Simulation summary

With r2SCAN, we obtain for RbP2BiSe6 (P21) (remark: doubtful: it includes the strain energy of another functional's geometry) a formation enthalpy of -0.5 eV atom⁻¹.

With PBE+rVV10L, we obtain for Ru₂Ta₄C₃N₃ (P6̄2m) a formation enthalpy of -0.4 eV atom⁻¹.

With PBEsol, we obtain for ScAuCdAl (F-43m) a formation enthalpy of -0.4 eV atom⁻¹.

Calculations on AlIn₂N₂Sb (Imm2) with PBEsol yield a formation enthalpy of -0.1 eV atom⁻¹.